Relaxed structures from a DFT study of randomly placed Zn atoms on Ru sites in Ru (P63/mmc); 3.1 per 100 lattice sites

They can include metastable forms, forms that only their symmetry keeps from distorting, and reference structures, such as a clean host or a free molecule. Many lattices were held, and may come from another functional. Learned potentials proposed many of the starting structures, and made any amorphous part.

A periodic cell (186 Ru and 6 Zn atoms), relaxed in PBEsol with the lattice free:
192
Lattice="5.3705 -9.3011 -8.4896 10.7376 0.0001 8.4874 -5.3682 -9.2969 8.4866" pbc="T T T"
Ru 5.383 -10.845 -5.345
Ru 4.03 -8.529 -5.305
Ru 6.718 -8.531 -5.332
Ru 2.688 -12.399 -3.196
Ru 5.364 -12.42 -3.186
Ru 4.011 -10.07 -3.178
Zn 6.715 -10.083 -3.17
Ru 9.413 -10.072 -3.162
Ru 2.685 -7.75 -3.2
Ru 5.36 -7.738 -3.219
Ru 8.059 -7.732 -3.213
Ru 4.034 -5.445 -3.186
Ru 2.693 -15.497 -1.077
Ru 1.342 -13.177 -1.063
Ru 4.033 -13.159 -1.055
Ru 6.715 -13.17 -1.076
Ru 10.743 -10.853 -1.07
Ru 2.686 -10.849 -1.058
Ru 1.36 -8.523 -1.102
Ru 3.996 -8.518 -1.073
Zn 6.706 -8.518 -1.061
Ru 9.41 -8.53 -1.063
Ru 12.068 -8.519 -1.059
Ru 2.706 -6.221 -1.062
Ru 5.369 -6.179 -1.059
Zn 1.348 -3.87 -1.058
Ru 4.053 -3.897 -1.08
Ru 5.361 -10.865 -1.029
Ru 8.067 -10.86 -1.024
Ru 8.063 -6.175 -1.05
Ru 2.687 -17.046 1.05
Ru 9.399 -10.072 1.049
Ru 5.367 -3.098 1.029
Ru -0.001 -17.045 1.052
Ru 1.35 -14.724 1.069
Ru 4.028 -14.724 1.057
Ru 6.716 -14.725 1.056
Ru 0.002 -12.402 1.054
Ru 2.676 -12.384 1.061
Ru 5.371 -12.402 1.068
Ru 8.056 -12.403 1.063
Ru 10.738 -12.4 1.063
Ru 1.349 -10.092 1.06
Ru 4.03 -10.068 1.057
Ru 6.714 -10.073 1.086
Ru 12.08 -10.071 1.063
Ru 14.763 -10.071 1.064
Zn 0.004 -7.754 1.065
Ru 10.739 -7.753 1.064
Ru 13.425 -7.753 1.055
Ru 2.705 -7.748 1.068
Ru 5.351 -7.749 1.101
Ru 8.059 -7.744 1.1
Ru 1.352 -5.412 1.075
Ru 4.022 -5.425 1.058
Ru 6.714 -5.437 1.055
Ru 9.401 -5.428 1.06
Ru -0.004 -3.103 1.094
Ru 2.686 -3.116 1.1
Ru 1.343 -0.775 1.065
Ru 6.727 -3.9 3.146
Ru 9.395 -3.876 3.147
Ru 4.021 -17.802 3.177
Ru 0.001 -15.493 3.175
Ru 2.695 -15.509 3.171
Ru 5.372 -15.494 3.184
Ru 8.047 -15.512 3.18
Ru -1.341 -13.174 3.177
Ru 1.343 -13.17 3.181
Ru 4.025 -13.177 3.177
Ru 6.715 -13.172 3.173
Ru 9.398 -13.17 3.182
Ru 12.08 -13.177 3.188
Ru 5.368 -10.853 3.191
Ru 8.059 -10.851 3.193
Ru 13.42 -10.851 3.179
Ru 0 -10.845 3.188
Ru 2.688 -10.845 3.179
Ru 10.74 -10.845 3.176
Ru -1.344 -8.522 3.212
Ru 1.344 -8.525 3.214
Ru 4.029 -8.527 3.194
Ru 6.708 -8.524 3.164
Ru 9.403 -8.53 3.186
Ru 12.078 -8.527 3.18
Ru 0 -6.201 3.217
Ru 2.689 -6.19 3.18
Ru 5.362 -6.194 3.188
Ru 8.046 -6.178 3.198
Ru 10.741 -6.205 3.173
Ru 13.424 -6.202 3.18
Ru -1.348 -3.87 3.185
Ru 1.343 -3.872 3.174
Ru 4.024 -3.89 3.18
Ru 2.677 -1.553 3.159
Zn 5.379 -1.552 3.177
Ru 5.382 -17.065 5.295
Ru 8.06 -17.053 5.309
Ru 1.346 -14.728 5.3
Ru 4.018 -14.733 5.3
Ru 6.715 -14.72 5.302
Ru 9.394 -14.723 5.301
Ru 12.084 -14.723 5.303
Ru -2.699 -12.394 5.28
Ru 0.005 -12.395 5.286
Ru 2.684 -12.398 5.315
Ru 5.367 -12.397 5.302
Ru 8.057 -12.4 5.304
Ru 10.738 -12.399 5.309
Ru -1.338 -10.08 5.301
Ru 1.344 -10.077 5.306
Ru 4.029 -10.078 5.292
Ru 6.707 -10.076 5.304
Ru 9.395 -10.076 5.295
Ru 12.099 -10.083 5.301
Ru -0.006 -7.751 5.301
Ru 8.053 -7.751 5.293
Ru -2.687 -7.745 5.3
Ru 2.688 -7.748 5.31
Ru 5.378 -7.735 5.307
Ru 10.734 -7.741 5.315
Ru -1.335 -5.404 5.308
Ru 1.341 -5.427 5.311
Ru 4.02 -5.41 5.303
Ru 6.707 -5.446 5.305
Ru 9.403 -5.448 5.304
Ru 12.079 -5.424 5.265
Ru 2.71 -3.133 5.299
Ru 5.339 -3.1 5.337
Zn 8.044 -3.092 5.296
Ru 10.751 -3.095 5.288
Ru 6.681 -0.751 5.335
Ru 9.41 -17.837 7.434
Ru 5.367 -15.503 7.417
Ru 8.056 -15.493 7.42
Ru 10.737 -15.498 7.42
Ru 1.327 -13.172 7.419
Ru 4.022 -13.189 7.421
Ru 6.716 -13.173 7.433
Ru 9.398 -13.173 7.416
Ru -2.678 -10.828 7.418
Ru -0.004 -10.85 7.438
Ru 2.692 -10.847 7.419
Ru 5.367 -10.846 7.436
Ru 8.054 -10.848 7.423
Ru 10.738 -10.843 7.424
Ru -4.027 -8.52 7.433
Ru -1.351 -8.536 7.426
Ru 1.346 -8.52 7.418
Ru 4.033 -8.52 7.43
Ru 6.71 -8.527 7.413
Ru 9.4 -8.508 7.396
Ru 0.002 -6.197 7.437
Ru 2.683 -6.201 7.423
Ru 5.363 -6.201 7.43
Ru 8.055 -6.199 7.43
Ru 10.729 -6.211 7.411
Ru 4.016 -3.866 7.438
Ru 9.379 -3.875 7.436
Ru 10.725 -1.523 7.424
Ru 6.731 -3.884 7.457
Ru 8.057 -1.545 7.462
Ru 6.714 -14.724 9.54
Ru 5.368 -12.399 9.534
Ru 8.062 -12.381 9.545
Ru -1.339 -10.074 9.518
Ru 1.345 -10.067 9.514
Ru 4.028 -10.071 9.538
Ru 9.388 -10.09 9.539
Ru -0.003 -7.75 9.539
Ru 2.685 -7.745 9.547
Ru 8.036 -7.745 9.547
Ru 4.022 -5.424 9.548
Ru 8.06 -3.11 9.535
Ru 9.394 -14.725 9.552
Ru 2.683 -12.401 9.558
Ru 6.712 -10.078 9.563
Ru 5.388 -7.749 9.551
Ru 6.708 -5.425 9.554
Ru 9.38 -5.405 9.55
Ru 2.711 -10.848 11.639
Ru 6.717 -13.171 11.679
Ru 5.345 -10.847 11.668
Ru 8.057 -10.846 11.663
Ru 1.351 -8.503 11.662
Ru 4.027 -8.518 11.664
Ru 6.712 -8.524 11.667
Ru 5.372 -6.199 11.676
Ru 8.057 -6.198 11.66
Ru 4.04 -10.052 13.788
Ru 6.71 -10.076 13.797
Ru 5.361 -7.761 13.782

A periodic cell (186 Ru and 6 Zn atoms), relaxed in PBEsol with the lattice free:
192
Lattice="-8.049 9.2958 -4.2482 -2.6819 4.6435 12.7327 10.7387 9.3003 -0.0025" pbc="T T T"
Ru -6.711 8.52 -3.187
Ru -5.366 10.842 -3.178
Ru -2.693 10.864 -3.195
Ru -4.016 13.147 -3.182
Ru -1.339 13.176 -3.177
Ru -0.012 15.492 -3.182
Ru 2.688 15.5 -3.177
Ru 1.349 17.816 -3.193
Ru -4.02 5.423 -1.069
Ru -1.348 5.421 -1.062
Ru 1.329 5.406 -1.089
Ru -0.018 7.743 -1.054
Zn 2.682 7.749 -1.067
Ru -2.661 7.752 -1.076
Ru -6.706 10.078 -1.073
Ru -4.021 10.076 -1.069
Ru -1.337 10.069 -1.065
Ru 1.342 10.095 -1.07
Ru 6.714 10.071 -1.07
Ru -5.358 12.398 -1.064
Ru -2.678 12.395 -1.061
Ru 0.011 12.379 -1.062
Ru 2.684 12.4 -1.064
Ru 8.06 12.396 -1.079
Ru -1.335 14.727 -1.059
Ru 1.346 14.723 -1.069
Ru 4.031 14.727 -1.079
Ru 2.689 17.044 -1.078
Ru -0.001 17.055 -1.1
Ru -5.368 7.746 -1.05
Ru 4.04 10.087 -1.043
Ru 5.367 12.384 -1.047
Ru -6.727 8.519 1.021
Ru -4.018 8.52 1.021
Ru 5.358 10.838 1.028
Ru 4.03 13.174 1.019
Ru 6.711 13.176 1.02
Ru 5.369 15.491 1.02
Ru 0.002 1.568 1.057
Ru 1.335 3.846 1.069
Ru -1.338 3.877 1.06
Ru -2.671 6.202 1.06
Ru -0.017 6.203 1.053
Zn 2.682 6.191 1.053
Ru 5.383 6.194 1.052
Ru -1.345 8.522 1.063
Ru 1.331 8.539 1.091
Ru 4.025 8.526 1.076
Ru 6.715 8.531 1.078
Ru -8.05 10.843 1.054
Ru -5.364 10.839 1.06
Ru -2.687 10.847 1.054
Ru 0.017 10.834 1.057
Ru 2.684 10.842 1.056
Ru 8.049 10.857 1.062
Ru -6.711 13.165 1.058
Ru -4.013 13.179 1.061
Ru -1.334 13.168 1.05
Ru 1.334 13.19 1.058
Ru -2.682 15.468 1.064
Ru 0.012 15.473 1.052
Ru 2.691 15.499 1.051
Zn -1.336 17.813 1.064
Ru 1.367 17.825 1.052
Ru 5.369 7.747 3.145
Ru -0.019 3.096 3.186
Ru -4.022 5.43 3.182
Ru -1.338 5.422 3.184
Ru 1.341 5.419 3.215
Ru 4.025 5.418 3.217
Ru -2.665 7.729 3.185
Ru -0.011 7.741 3.182
Zn -5.365 7.758 3.175
Ru 2.693 7.753 3.208
Ru -6.712 10.09 3.181
Ru -4.012 10.092 3.179
Ru -1.342 10.073 3.175
Ru 1.343 10.075 3.189
Ru 4.013 10.052 3.187
Ru 6.727 10.063 3.159
Ru 9.397 10.076 3.181
Ru -8.038 12.376 3.19
Ru -5.36 12.393 3.169
Ru -2.686 12.378 3.18
Ru 0.025 12.395 3.186
Ru 2.679 12.405 3.173
Zn 5.375 12.391 3.171
Ru 8.065 12.415 3.169
Ru -4.017 14.717 3.185
Ru -1.333 14.725 3.183
Ru 1.349 14.714 3.183
Ru 4.03 14.729 3.187
Ru -2.681 17.034 3.203
Ru 0.026 17.041 3.214
Ru 2.676 17.026 3.187
Ru 1.35 19.366 3.174
Ru -1.347 3.86 5.314
Ru -2.681 6.198 5.304
Ru 0 6.197 5.312
Ru 2.684 6.199 5.289
Ru -4.023 8.518 5.337
Ru -1.341 8.52 5.299
Ru 1.358 8.523 5.313
Ru 4.005 8.52 5.313
Ru -8.052 10.842 5.299
Ru -5.363 10.841 5.3
Ru -2.679 10.843 5.316
Ru 0.002 10.841 5.301
Ru 2.689 10.841 5.282
Ru 5.358 10.852 5.329
Ru 8.072 10.868 5.302
Ru -9.386 13.168 5.298
Ru -6.707 13.168 5.304
Ru -4.023 13.166 5.305
Ru -1.34 13.169 5.287
Ru 1.345 13.17 5.317
Ru 4.043 13.15 5.337
Ru 6.716 13.169 5.338
Ru -5.361 15.49 5.29
Ru -2.681 15.484 5.314
Ru 0 15.492 5.305
Ru 2.695 15.499 5.291
Ru 5.37 15.489 5.341
Ru -4.031 17.827 5.307
Ru -1.335 17.815 5.285
Ru 1.349 17.821 5.306
Ru 4.035 17.821 5.328
Ru 0.008 20.145 5.301
Ru -1.338 5.425 7.424
Ru 1.341 5.422 7.429
Ru -5.367 7.743 7.409
Ru -2.674 7.743 7.431
Ru 0.007 7.742 7.428
Ru 2.69 7.74 7.426
Ru -6.709 10.069 7.424
Ru -4.024 10.071 7.433
Ru -1.338 10.069 7.413
Ru 1.349 10.072 7.429
Ru 4.037 10.063 7.426
Ru -8.048 12.393 7.435
Ru -5.367 12.394 7.418
Ru -2.681 12.391 7.417
Ru 0.006 12.393 7.398
Ru 2.689 12.395 7.396
Ru 5.378 12.391 7.412
Ru 8.058 12.4 7.437
Ru -6.702 14.715 7.423
Ru -4.023 14.716 7.426
Ru -1.331 14.722 7.416
Ru 1.353 14.722 7.381
Ru 4.024 14.717 7.427
Ru 6.721 14.72 7.436
Ru -2.675 17.041 7.417
Ru 0.003 17.044 7.416
Ru 2.688 17.045 7.431
Ru -5.37 17.056 7.421
Ru -1.334 19.367 7.432
Ru 1.345 19.371 7.407
Ru 0.01 21.693 7.417
Ru 6.72 10.07 7.461
Ru -2.682 6.195 9.544
Ru -4.026 8.517 9.546
Ru -1.331 8.53 9.539
Ru 1.346 8.512 9.546
Ru -5.367 10.844 9.542
Ru -0.001 10.834 9.523
Ru 2.696 10.828 9.536
Ru 5.366 10.851 9.547
Ru -6.703 13.163 9.547
Ru -4.006 13.161 9.54
Ru -1.358 13.175 9.508
Ru 4.053 13.176 9.548
Ru 6.692 13.169 9.55
Ru -2.681 15.492 9.542
Ru 2.709 15.51 9.527
Ru 5.374 15.496 9.546
Ru -1.327 17.802 9.54
Ru 1.342 17.812 9.546
Ru 4.021 17.803 9.544
Ru -0.001 6.192 9.558
Ru -8.048 10.843 9.552
Ru -2.681 10.848 9.551
Zn 1.35 13.172 9.552
Ru -0.009 15.512 9.559
Ru 1.357 10.053 11.631
Ru -1.344 5.419 11.664
Ru 0.004 7.748 11.676
Ru -2.673 7.757 11.668
Ru 4.04 10.068 11.673
Ru 2.711 12.389 11.707
Ru 5.356 12.393 11.663
Ru 6.715 14.718 11.693

A periodic cell (186 Ru and 6 Zn atoms), relaxed in PBEsol with the lattice free:
192
Lattice="1.3415 -2.3242 12.7308 -12.0829 -6.975 0.0007 6.7103 -11.6202 -4.2437" pbc="T T T"
Ru -5.368 -17.048 -3.198
Ru -2.686 -17.047 -3.183
Ru -4.031 -14.72 -3.174
Ru -1.349 -14.723 -3.187
Ru 1.35 -14.736 -3.172
Ru -0.007 -12.391 -3.196
Ru 2.681 -12.395 -3.216
Ru 5.368 -12.398 -3.216
Ru 4.027 -10.074 -3.164
Ru -4.031 -17.824 -1.064
Ru -5.378 -15.509 -1.057
Ru -2.688 -15.494 -1.074
Ru 0.005 -15.512 -1.089
Ru -6.711 -13.171 -1.062
Ru -4.03 -13.171 -1.063
Ru -1.326 -13.172 -1.06
Ru 1.307 -13.174 -1.09
Zn 4.024 -13.168 -1.066
Ru -5.371 -10.852 -1.062
Ru -8.057 -10.848 -1.06
Ru -2.686 -10.84 -1.065
Ru -0.004 -10.85 -1.066
Ru 2.673 -10.82 -1.093
Ru 5.382 -10.823 -1.078
Ru -6.712 -8.526 -1.064
Ru -4.024 -8.526 -1.084
Ru -1.344 -8.523 -1.098
Ru 1.356 -8.541 -1.061
Ru 4.028 -8.521 -1.093
Ru -2.682 -6.198 -1.09
Ru -0.004 -6.193 -1.065
Ru 2.683 -6.194 -1.064
Ru 1.342 -3.877 -1.055
Ru -4.035 -10.087 1.034
Ru -5.391 -7.748 1.036
Ru -2.684 -3.106 1.027
Ru -5.349 -17.038 1.051
Ru -2.706 -17.039 1.058
Ru -6.701 -14.708 1.068
Ru -4.016 -14.725 1.063
Ru -1.361 -14.716 1.062
Zn 1.347 -14.709 1.065
Ru -8.059 -12.404 1.059
Ru -5.379 -12.399 1.059
Ru -2.683 -12.399 1.054
Ru -0.026 -12.366 1.06
Ru 2.683 -12.396 1.082
Ru 5.375 -12.425 1.086
Ru -9.399 -10.07 1.056
Ru -6.714 -10.072 1.066
Ru -1.317 -10.109 1.071
Ru 1.31 -10.065 1.064
Zn 4.024 -10.08 1.065
Ru -10.734 -7.756 1.074
Ru -8.042 -7.755 1.056
Zn -2.679 -7.753 1.066
Ru 0.021 -7.738 1.053
Ru 2.652 -7.732 1.058
Ru -6.721 -5.423 1.054
Ru -4.035 -5.414 1.058
Ru -1.325 -5.412 1.052
Ru 1.354 -5.437 1.061
Ru -0.014 -3.11 1.056
Ru -4.03 -17.82 3.154
Ru -1.349 -17.815 3.188
Ru -5.373 -15.495 3.179
Ru -2.689 -15.495 3.184
Ru -0.003 -15.496 3.216
Ru 2.681 -15.5 3.209
Ru -6.704 -13.158 3.184
Ru -4.027 -13.168 3.186
Ru -1.353 -13.163 3.187
Ru 1.336 -13.166 3.215
Ru 4.018 -13.167 3.163
Ru 6.714 -13.163 3.153
Ru -5.388 -10.866 3.185
Ru -2.675 -10.86 3.18
Ru -8.058 -10.848 3.183
Ru -0.003 -10.845 3.19
Ru 2.683 -10.841 3.212
Ru 5.37 -10.84 3.224
Ru -9.394 -8.521 3.181
Ru -6.733 -8.531 3.19
Zn -4.035 -8.523 3.179
Ru -1.327 -8.525 3.219
Ru 1.328 -8.519 3.187
Ru 4.022 -8.519 3.208
Ru -8.052 -6.197 3.193
Ru -5.373 -6.158 3.173
Ru -2.674 -6.18 3.209
Ru -0.01 -6.183 3.176
Ru 2.688 -6.199 3.188
Ru -4.039 -3.89 3.158
Ru -1.331 -3.904 3.182
Ru 1.339 -3.872 3.194
Ru 0.024 -1.559 3.166
Zn -4.027 -19.371 5.308
Ru -5.385 -17.036 5.307
Ru -2.677 -17.03 5.309
Ru -0.004 -17.047 5.309
Ru -6.706 -14.732 5.311
Ru -4.034 -14.728 5.304
Ru -1.359 -14.734 5.312
Ru 1.338 -14.717 5.283
Ru 4.028 -14.718 5.302
Ru -8.059 -12.396 5.303
Ru -5.371 -12.398 5.309
Ru -2.685 -12.395 5.301
Ru -0.007 -12.391 5.306
Ru 2.698 -12.399 5.307
Ru 5.344 -12.396 5.316
Ru -9.394 -10.077 5.303
Ru -6.714 -10.076 5.301
Ru -4.034 -10.078 5.335
Ru -1.348 -10.079 5.316
Ru 1.333 -10.074 5.307
Ru 4.023 -10.069 5.287
Ru -10.738 -7.75 5.32
Ru -8.047 -7.734 5.303
Ru -5.372 -7.746 5.34
Ru -2.699 -7.731 5.33
Ru 0.002 -7.742 5.305
Ru 2.677 -7.741 5.309
Ru -4.025 -5.453 5.316
Ru -6.716 -5.439 5.316
Ru -1.342 -5.424 5.31
Ru 1.346 -5.426 5.308
Ru -2.664 -3.093 5.331
Ru -0.031 -3.081 5.291
Ru -1.347 -17.82 7.424
Ru -5.373 -15.492 7.422
Ru -2.689 -15.491 7.435
Ru 0 -15.496 7.438
Ru 2.676 -15.498 7.424
Ru -6.716 -13.171 7.429
Ru -4.029 -13.172 7.422
Ru -1.342 -13.175 7.424
Ru 1.343 -13.171 7.427
Ru 4.022 -13.166 7.41
Ru -5.37 -10.85 7.429
Ru 5.368 -10.853 7.427
Ru -8.053 -10.848 7.421
Ru -2.682 -10.848 7.433
Ru -0.002 -10.847 7.425
Ru 2.687 -10.848 7.437
Ru -9.393 -8.528 7.396
Ru -6.714 -8.525 7.431
Ru -4.031 -8.52 7.425
Ru -1.34 -8.522 7.429
Ru 1.341 -8.523 7.427
Ru 4.023 -8.52 7.425
Ru -5.374 -6.191 7.427
Ru -2.679 -6.195 7.432
Ru 0.001 -6.197 7.408
Ru 2.685 -6.197 7.428
Ru -1.341 -3.875 7.44
Ru 1.335 -3.865 7.419
Ru -4.034 -17.821 7.467
Ru 6.713 -13.169 7.457
Ru -4.033 -14.724 9.545
Ru -8.066 -12.382 9.546
Ru -2.693 -12.4 9.541
Ru -0.004 -12.399 9.546
Ru -6.717 -10.076 9.54
Ru -4.031 -10.073 9.543
Ru 4.025 -10.067 9.528
Ru -8.037 -7.744 9.549
Ru -5.386 -7.747 9.548
Ru -2.69 -7.748 9.536
Ru -0.004 -7.746 9.545
Ru -1.339 -5.407 9.55
Ru -0.01 -3.12 9.539
Ru -5.377 -17.041 9.552
Ru -6.715 -14.725 9.555
Ru -1.343 -14.724 9.56
Ru -5.371 -12.399 9.56
Ru 2.675 -12.399 9.555
Ru -9.392 -10.098 9.552
Ru -1.346 -10.071 9.553
Ru 1.347 -10.072 9.551
Ru 2.681 -7.751 9.553
Ru -4.025 -5.432 9.558
Ru 1.34 -5.425 9.553
Ru -8.051 -10.847 11.667
Ru -9.397 -8.527 11.702
Ru -6.709 -8.528 11.675
Ru -4.026 -8.514 11.672
Ru -5.366 -6.197 11.667
Ru -2.689 -6.202 11.668
Ru 0.004 -6.199 11.661
Ru -1.346 -3.872 11.696
Ru 1.347 -3.875 11.66
